Computed values

gadolinium tantalate (GdTaO4) [I4_1/a] by r2SCAN (remark: elastically unstable) => density 8.72 g/cm³